Simulation summary

single O atom inserted into amorphous W50Si20N30, results from individual cells averaged by r2SCAN on a learned potential's geometries (remark: an unconverged hop may be higher; a learned potential made the glass) -> mean jump distance along the easiest infinite diffusion path 1.5 angstrom